Calculated properties

harmonic transition-state theory on rev-vdW-DF2 gives *CH2NH → *CH2N + *H on the Co/Si-terminated CoSi2(110) facet (remark: this method missed its lab check on barriers) a log10(k_f/s⁻¹) at 200 °C of 0.8, a log10(k_f/s⁻¹) at 300 °C of 2.9, a log10(k_f/s⁻¹) at 400 °C of 4.4, a 300 °C reverse rate constant per site at unit coverages, log10(k/s⁻¹) of 4.8 and a base-10 logarithm of the reactive sticking coefficient at 300 °C of 0.0.
r2SCAN+rVV10 on r2SCAN geometries gives the recoil ejection of F from the surface of rearranged form of amorphous HfO2 with F (kick along the outward normal to the F atom, which has 2 F-Hf bonds to the surface and lies 1.66 Å below the highest atom, 1.19 nm² cell at 0 K) (remark: not checked against measurements; a learned potential made the glass) an unrelaxed binding energy of F (cost of removal as a neutral atom, all atoms fixed) of 7.60 eV.
r2SCAN+rVV10 predicts that an antiparallel bilayer of MgBr2 on SnSe2 in AbC BaC stacking (sites lettered from the bottom, anions in capitals, strained to a common lattice) (remark: not checked against measurements) has a relative stacking energy (AbC AcB set to zero) of 0.81 meV per unit cell, a van der Waals gap (distance between facing atomic planes) of 3.286 Å, an electrostatic potential offset between vacuum plateaus (top minus bottom) of 114.2 mV, an interlayer shear mode (SM) frequency for rigid layers of 13.9 1/cm, a rigid-layer breathing mode frequency of 28.0 1/cm and an electron transfer between the layers (positive when the upper layer gains electrons) of -2.97 ×10¹² cm⁻².
r2SCAN + transition-state theory gives V_O in amorphous In-Ga-Zn-O (In:Ga:Zn = 1:2:1 at. ratio) (171-atom sample no. 8) (remark: a learned potential made the glass; not checked against measurements; corrected for the glass's own relaxation) a log10 diffusion coefficient (cm²/s) of the defect with charge +2 at T = 100 °C of -20.8, a log10 diffusion coefficient (cm²/s) of the defect with charge +2 at T = 200 °C of -16.7, a log10 diffusion coefficient (cm²/s) of the defect with charge +2 at T = 300 °C of -14.0 and a log10 diffusion coefficient (cm²/s) of the defect with charge +2 at T = 400 °C of -12.1.
harmonic transition-state theory on rev-vdW-DF2 gives HCHO* → CH2* + O* on Ru(0001) precovered with 2.0 CH2CHCHCH2/nm² (1.02 nm² cell) (remark: this method missed its lab check on clean surfaces' barriers) a log10(k_f/s⁻¹) at 200 °C of 3.1, a log10(k_f/s⁻¹) at 300 °C of 4.9, a log10(k_f/s⁻¹) at 400 °C of 6.2 and a 300 °C reverse rate constant per site at unit coverages, log10(k/s⁻¹) of -3.4.
PBEsol on HSE06 geometries predicts that a substitutional Ir impurity at the Al site (Ir_Al) in α-aluminum oxide [R-3c] (charge +3, spin 3/2, about C3 symmetry, nucleus: O with 4 Al at 1.83 to 2.03 Å, 3.48 Å from the atom with the most spin, mean of 3 alike) has a ¹⁷O A_iso of -1.12 MHz, an A_dip(¹⁷O) (A∥ = A_iso + 2A_dip) of -1.33 MHz, a ¹⁷O NQCC of 2.34 MHz and a N↑ − N↓ in the atom's Voronoi cell of 0.024 electrons.
RPBE on r2SCAN geometries gives Fe diffusion by exchange with a vacancy in zirconium carbide [Fm-3m] (on C's site, paired with a vacancy of C) (remark: not checked against measurements; activation energies built on it missed their lab check) an activation energy for migration in three dimensions of 1.95 eV and a peak energy of the highest impurity–vacancy exchange step, measured from the most strongly bound impurity–vacancy pair of 0.20 eV.
rev-vdW-DF2 gives CH2* on Ir(111) with C5H5 preadsorbed at 1.9 nm⁻² (1.61 nm² cell) (remark: this method missed its lab check on clean surfaces; an adsorbed state may be short-lived; the layer has a lower arrangement that the search missed) an E_f (vs. CH4(g), H2(g)) of 0.73 eV.
HSE predicts that an O interstitial near the Al2SiO5/GaN(0001) interface (4.6 Å into the amorphous Al2SiO5 from interface 2, the N face, (000-1), of GaN against Al2SiO5, bonded to 2 Al + 1 O at charge 0, bonded to 2 Al at charge -2) (remark: one site in one model; includes a wider rearrangement of the stack; the defect moves or rebonds away from this site; its depth differs with its charge; this method missed its lab check; includes rebonding) has a ΔQ = (Σ m_i ΔR_i²)^½ between charge states 0 and -2 of 21.6 amu^½ Å.
LC-ωPBE-D3(BJ)/SMD//B3LYP-D4 gives the aqueous cleavage of the Si-N bond of SiF3-N(SiH3)2 (a cluster model of silicon nitride) by water (no further explicit waters, etchant at 1 mol/L, associative path) (remark: this method missed its lab check) a G_rel of the reactant complex (RC) at 25 °C, with the infinitely separated reactants set to zero of 21.8 kJ/mol, a G_rel of the 1st TS (forming Si–O bond, 25 °C, zero at separated reactants) of 28.2 kJ/mol, a ΔG(INT1, adduct) at 25 °C relative to separated reactants of 26.0 kJ/mol, a Gibbs free energy change from the isolated reactants to the second transition state (hydrogen transfer) at 25 °C of 110.9 kJ/mol, a Gibbs energy ΔG of the 2nd intermediate (addition complex) relative to the infinitely separated reactants at 25 °C of 0.8 kJ/mol and a free energy of the third transition state (Si-N bond breaking) with respect to the isolated reactants at 25 °C of 12.6 kJ/mol.
HSE06-D3(BJ)//r2SCAN+rVV10 with a ωB97M-V cluster correction predicts that the reaction O-AlBr2* + H2O → O-AlBr(OH)* + HBr (co-reactant's ligand exchange; following O-H* + AlBr3 → O-AlBr2* + HBr; the grafted Al is bonded to one O and one OH of the surface) on α-cristobalite SiO2(101) slab with 4.9 single Si–OH groups per square nanometer of surface (1.63 nm² cell) (remark: not checked against measurements; includes a rearrangement of the surface) has a reactant adsorption energy (negative if bound) of -1.05 eV.
harmonic transition-state theory on rev-vdW-DF2 gives the reaction H2* + I* → HI* + H* on Al-terminated Al3Ta(110) precovered with 6.5 I per nm² (1.4 nm² cell) (remark: this method missed its lab check on clean surfaces' barriers; the layer rearranges into a higher form than its reference, and a lower one may exist; an adsorbed state may be short-lived; the layer has a lower arrangement that the search missed; only an estimate, as no saddle converged) a 200 °C forward rate constant per site at unit coverages, log10(k/s⁻¹) of -1.5, a 300 °C forward rate constant per site at unit coverages, log10(k/s⁻¹) of 0.5 and a 400 °C forward rate constant per site at unit coverages, log10(k/s⁻¹) of 1.8.
r²SCAN gives interstitial H in amorphous In-Sn-Zn oxide (In:Sn:Zn = 4:1:1) (150-atom sample no. 6) (remark: a learned potential made the glass; not checked against measurements) a mean energy over all O sites relative to the most stable form found, charge +1 of 0.93 eV and a standard deviation of the energy distribution over all O sites, +1 charge state of 0.41 eV.
r2SCAN+rVV10 predicts that one N2 molecule in amorphous WO3 (at one cell's bottleneck, centred 3.27 Å from the nearest atom of the undisturbed glass, closest contact N to O 3.15 Å) (remark: a learned potential made the glass; its cells are open ones, with large voids; the gas only turns or shifts at the saddle; a lower path may be missing; the top is approximate, as no saddle converged) has a jump distance of 0.2 Å, a max. net displacement of a matrix atom in the diffusion jump of 0.0 Å, a diffusion barrier of that individual hop from its less stable site, with coarser settings of 0.05 eV and a barrier height of that single hop above the lower of its two minima, at coarser numerical settings of 0.05 eV.
PBEsol on HSE06 geometries gives a substitutional In impurity at the Zr site (In_Zr) in monoclinic zirconium dioxide (charge 0, spin 1/2, about C1 symmetry, nucleus: O with 3 Zr at 2.18 to 2.30 Å and 1 In at 2.20 Å, 2.63 Å from the atom with the most spin) (remark: a lower, rearranged state exists) a ¹⁷O A_iso of -0.22 MHz, an A_dip(¹⁷O) (A∥ = A_iso + 2A_dip) of -4.21 MHz, a ¹⁷O NQCC of -1.40 MHz and a N↑ − N↓ in the atom's Voronoi cell of 0.025 electrons.
r²SCAN gives an extra Rh atom in amorphous Zr2Al2O7 (charge -1, mean over cells' lowest sites) (remark: this method missed its lab check; a learned potential made the glass) a nearest-neighbor distance of Rh of 2.04 Å.
LDA + Kubo-Greenwood on PBEsol geometries predicts that a random distribution of Ti on the Sc sublattice of scandium trialuminide [Pm-3m] (12.0 per 100 lattice sites, or 48% of the Sc sites, atoms at rest, averaged over directions) (remark: the extrapolation to zero broadening is over 20% unsure) has a residual resistivity ρ_0 of 15.7 uOhm cm and a concentration-normalised residual resistivity of the defects of 1.3 μΩ cm per % of sites.
r2SCAN with HSE06 band edges predicts that a substitutional Gd impurity at the Al site (Gd_Al) in ordered AlSb0.125As0.875 [F-43m] (an ordered alloy, on the 16e site with 4 As neighbours at a mean 2.48 Å) has an only thermodynamically stable charge state of 0.00 e.
harmonic transition-state theory on RPBE//rev-vdW-DF2 predicts that the elementary step SiH2I2* → SiH2I* + I* on CoSi(100) (Co/Si termination) precovered with 1.9 cyclopentadienyl (Cp) per nm² (1.56 nm² cell) (remark: it may split as it lands; the barrier may be too high, as the path starts above the reactants' lowest state) has a log10(k_f/s⁻¹) at 200 °C of 6.5, a log10(k_f/s⁻¹) at 300 °C of 7.5 and a log10(k_f/s⁻¹) at 400 °C of 8.3.
r²SCAN predicts that a regular As-As bond with added 2 H near the interface of Al2O3 on As-terminated GaAs(001) (1.0 Å into the GaAs from interface 1, the upper As-terminated (001) face of GaAs against Al2O3) (remark: one site in one model; this method missed its lab check) has an As-H bond length, charge state 0 of 1.510 Å, a harmonic As-H stretching-mode wavenumber (q = 0) of 2164 1/cm, an anharmonic ν̃(As–H) stretch, charge state 0 of 2063 1/cm, a harmonic ω(As-D) at charge state 0 of 1541 1/cm and an anharmonic As-D stretch wavenumber at charge state 0 of 1490 1/cm.
r2SCAN+rVV10 gives a substitutional Ni impurity at the Ge site (Ni_Ge) in ordered GeSe0.25S0.75 [P-1] (an ordered alloy, on the 2i site with 3 S neighbours at a mean 2.44 Å) a Bader charge on Ni for defect charge state q = 0 of 0.75 e, a Bader charge on Ni for defect charge state q = -1 of 0.50 e and a Bader charge on Ni for defect charge state q = -2 of 0.26 e.
rev-vdW-DF2 predicts that Al/Ru-terminated RuAl(110) with F in a subsurface interstitial position (the most weakly bound atom of an adsorbed layer of 5.3 F atoms/nm² (4 per cell), with the others left on the surface, most stable site 2.15 to 4.3 Å deep) (remark: metastable, as a structure with a displaced host atom lies over 1 eV lower) has a h_F above the clean-surface top atomic plane of -3.36 Å, a shortest F–Al distance of 1.93 Å, a shortest F–Ru distance of 2.07 Å, a nearest-neighbor F–F distance between this atom and the rest of the layer of 5.91 Å and a q_Bader(F) of -0.93 e.
optB88-vdW//rev-vdW-DF2 gives the reaction Hf(CpH)(NH2)CpCl* → Hf(CpH)(NH2)(Cp)* + Cl* on Hf/N-terminated HfN(100) (remark: the same calculation in rev-vdW-DF2 missed its lab check) an energy barrier for the surface reaction from the adsorbed initial state of 0.31 eV.
r2SCAN ΔSCF gives an In atom (neighbours O at 2.11, 2.13, 2.17, 2.20, 2.28 and 2.44 Å; nearest metal Zn at 3.05 Å; 2.27 Å from the defect) at an O vacancy (charge +2; the missing O was bonded to 2 In and 2 Zn; nearest metals Zn at 2.1 Å, In at 2.2 Å, In at 2.3 Å, Zn at 2.5 Å and Ga at 2.7 Å) in a-InGaZnO4 model prepared by cooling at 3 K/ps (remark: not checked against measurements; a learned potential made the glass; includes a lasting rearrangement of the glass; without the cell's charged background, about 0.2 eV higher per unit of positive charge) a ΔE_B(In 3d) with respect to the pristine-film In average of 0.04 eV.
G0W0@ωB97X-D3(BJ)//ωB97X-D3(BJ) predicts that gaseous SnH2Me (name: dihydrido(methyl)tin) (remark: not checked against measurements) has an IE of occupied level 7, numbered from the top with degenerate levels merged of 15.7 eV, an IE of occupied level 8, numbered from the top with degenerate levels merged of 16.3 eV and an IE of occupied level 9, numbered from the top with degenerate levels merged of 22.4 eV.
rev-vdW-DF2 gives solid Nb(C9H18N)4 (C9H18N has SMILES CC(C)(C)C(=[N-])C(C)(C)C) (molecular crystal, space group Pnna, 4 formula units per primitive cell) (remark: this method missed its lab check on differences between like compounds; this functional's sublimation energies depend on the pseudopotentials) an electronic sublimation energy (no vibrational corrections) of 176.4 kJ/mol, a sublimation enthalpy at 298 K from the static energy with a −2RT correction of 171.5 kJ/mol, a cohesive energy of the crystal relative to unrelaxed molecules of 179.0 kJ/mol and a conformational energy change from the in-crystal to the relaxed gas-phase geometry of -2.6 kJ/mol.
r2SCAN with HSE06 band edges gives a substitutional Fe impurity at the Al site (Fe_Al) in ordered In0.25Al0.75P [P-43m] (an ordered alloy, with the pure elements as reservoirs) (remark: not checked against measurements) a defect formation enthalpy with the Fermi energy at midgap of 2.08 eV and a favoured charge state with the Fermi energy at the middle of the band gap of 0.00 e.
ωB97X-D3(BJ) predicts that the proton-transfer transition state of the gas-phase ligand exchange Al(CH3)2Cl + HN(CH3)2 → Al(N(CH3)2)(CH3)Cl + CH4 (singlet path) has an absolute value of the imaginary frequency of 1481 1/cm, a r(Al–H) for the extra bond linking the two reactants of 1.78 Å, an Al-H Mayer bond order (extra bond between the reactants) of 0.19 and a Hirshfeld partial charge summed over the first reactant's atoms of -0.04 e.
r²SCAN gives threefold-coordinated Si with back bonds to one Ge, one O and one Si near the interface of HfO2/SiO2 on Si-strained Si0.5Ge0.5(001) (0.4 Å into the Si0.5Ge0.5 from interface 4, the lower (001) face of Si0.5Ge0.5 against SiO2, total charge 0, reaction: Si-H + HF → Si-F + H2) (remark: one path at one site in one model; only H's modes are counted; not checked against measurements) a zero-point vibrational energy (ZPVE) correction to the forward barrier height, with H of -0.140 eV, a zero-point correction to the forward migration or reaction barrier for ²H of -0.099 eV, a ZPE(transition state) − ZPE(final state) for hydrogen of -0.019 eV, a ZPVE correction to the reverse reaction barrier with D of -0.013 eV, a zero-point energy correction to the reaction energy, with hydrogen of -0.122 eV and a reaction ZPE change, products minus reactants, with D of -0.086 eV.
HSE predicts that a substitutional La impurity at the Hf site neighboring a H interstitial defect (La_Hf–H_i) in hafnon (hafnium silicate) (charge +2, spin 1, about C1 symmetry, nucleus: O with 1 Si at 1.66 Å and 2 Hf at 2.20 to 2.31 Å, 7.76 Å from the atom with the most spin) (remark: the defect's images may have set the spin's place) has a ¹⁷O A_iso of -29.8 MHz, an A_dip(¹⁷O) (A∥ = A_iso + 2A_dip) of -32.3 MHz, a N↑ − N↓ in the atom's Voronoi cell of 0.388 electrons, a spin-up minus spin-down s occupation in the atom's PAW sphere of 0.010 electrons and an atomic p spin population ρ_p (PAW sphere) of 0.334 electrons.
r2SCAN+rVV10 gives a single W adatom on two layers of pseudomorphic Pd on Cu(100) (remark: a lower site may have been missed; the added element's arrangement is assumed) a nearest-neighbour distance to Pd at the saddle point for the most facile hop of 2.34 Å, an adatom height at the transition state of the easiest hop, relative to the clean surface's outermost atom of 1.77 Å, a Bader charge at the transition state for the most favourable hop of 0.94 e and an abs(μ_spin) on the adatom (Hirshfeld, easiest-hop saddle) of 0.90 μB.
HSE gives missing Al atom near the interface of an Al2O3 film on Al0.25Ga0.75N(0001) (3.4 Å into the Al0.25Ga0.75N from interface 1, the Ga face, (0001), of Al0.25Ga0.75N against Al2O3, at a site bonded to 4 N) (remark: one site in one model; the defect moves or rebonds away from this site; this method missed its lab check; includes rebonding) a vertical charge transition level above the Al0.25Ga0.75N VBM (charge +4 → +3) of 1.30 eV, a reorganization energy in the final charge state, q = +4 → +3 of 1.01 eV, a vertical charge transition level above the Al0.25Ga0.75N VBM (charge +3 → +4) of -0.73 eV, a reorganization energy in the final charge state, q = +3 → +4 of 1.01 eV and a ΔQ = (Σ m_i ΔR_i²)^½ between charge states +4 and +3 of 9.5 amu^½ Å.